Within PBEsol, VNbCSn in P-3m1 is found to have a near-Fermi-level density of states (DOS, window half-width ≈ 0.4 eV) of 0.632 states/eV per atom.

An indium dopant on a magnesium site (In_{Mg}) (site 2 of 3) in tetragonal Ag2Mg6Ba in #123 (In doping level: 2.08%) was studied in PBEsol, where its near-Fermi-level density of states (DOS, window half-width ≈ 0.4 eV) equals 0.498 states/eV per atom.

Within HISS, a boron dopant on a carbon site (B_{C}) (site 2 of 3) in orthorhombic Mo4C3Si in #25 (B doping level: 16.7%) is found to have a near-Fermi-level density of states (DOS, window half-width ≈ 0.4 eV) of 0.313 states/eV per atom.

A neutral Hf vacancy in Sc4Hf3ZrN8 in R-3m (32-atom cell) was studied in PBEsol, where its near-Fermi-level density of states (DOS, window half-width ≈ 0.4 eV) equals 0.164 states/eV per atom.

A neutral zirconium vacancy defect (v_{Zr}) in Zr2CS MAX phase (32-atom supercell) was studied in r2SCAN (remark: doubtful: the average over energy may be far from the value at the Fermi level itself, and can even change the other way), where its near-Fermi-level density of states (DOS, window half-width ≈ 0.4 eV) equals 0.253 states/eV per atom.

Within r2SCAN, a neutral aluminum-on-tantalum antisite defect (Al_{Ta}) (site 4 of 4) in trigonal AlTa2Zr2C3 in #156 (48-atom supercell) is found to have a near-Fermi-level density of states (DOS, window half-width ≈ 0.4 eV) of 0.353 states/eV per atom.

Within r2SCAN+SOC, a neutral tin vacancy defect (v_{Sn}) in orthorhombic SnIn3Cu4 in #25 (32-atom supercell) is found to have a near-Fermi-level density of states (DOS, window half-width ≈ 0.4 eV) of 0.317 states/eV per atom.

Within SCAN+rVV10, cubic Pd3Rh in #221 is found to have a near-Fermi-level density of states (DOS, window half-width ≈ 0.4 eV) of 1.588 states/eV per atom.

Within HISS, I substituting for Te (site 3 of 4) in NbMo2Se2Te4 in P3m1 (1 in 16) (remark: doubtful: the cells may differ in a second way, such as a distortion that only some of them made, so their differences needn't come from the stated change) is found to have a near-Fermi-level density of states (DOS, window half-width ≈ 0.4 eV) of 0.286 states/eV per atom.

A neutral tungsten vacancy defect (Va_{W}) (site 3 of 4) in tetragonal W11V5 in #123 (32-atom supercell) was studied in BLYP, where its near-Fermi-level density of states (DOS, window half-width ≈ 0.4 eV) equals 0.690 states/eV per atom.

Within r2SCAN, triclinic Cd2Cu4Si2Te7Se in #1 is found to have a near-Fermi-level density of states (DOS, window half-width ≈ 0.4 eV) of 0.230 states/eV per atom and an excess enthalpy over a mechanical mixture of Aem2 Cu2CdSiTe4 and Aem2 Cu2CdSiSe4 of 6.404 meV atom⁻¹.

Within r2SCAN+SOC, a neutral Hf vacancy in Hf2CSn in R-3m (28-atom cell) is found to have a near-Fermi-level density of states (DOS, window half-width ≈ 0.4 eV) of 0.314 states/eV per atom.

monoclinic Al7Mg2Ca3 in #12 was studied in HSEsol, where its near-Fermi-level density of states (DOS, window half-width ≈ 0.4 eV) equals 0.356 states/eV per atom.

Within PBEsol, tetragonal PtTa2 in #140 is found to have a near-Fermi-level density of states (DOS, window half-width ≈ 0.4 eV) of 0.743 states/eV per atom, a VRH shear modulus G of 110.2 GPa, a VRH-averaged elastic modulus E of 288.6 GPa, a C11 of 385.7 GPa, a C12 of 220.8 GPa and a C13 of 138.2 GPa.

Within HSE06, a neutral manganese-on-iron antisite defect (Mn_{Fe}) in hexagonal FeMn3Sc2 in #194 (36-atom supercell) is found to have a near-Fermi-level density of states (DOS, window half-width ≈ 0.4 eV) of 0.649 states/eV per atom, a spin polarization P close to the Fermi level of -67.82 %, a total magnetic moment per cell of 41.53 μ_B and a maximum spin magnetic moment on a single atom of 3.664 μ_B.

A cobalt dopant on a palladium site (Co_{Pd}) (site 2 of 5) in tetragonal Sn3AuPd12 in #123 (1 of 24 replaced) was studied in r2SCAN, where its near-Fermi-level density of states (DOS, window half-width ≈ 0.4 eV) equals 0.636 states/eV per atom, its spin polarization P close to the Fermi level equals -6.85 %, its total magnetic moment per cell equals 2.434 μ_B and its maximum spin magnetic moment on a single atom equals 2.127 μ_B.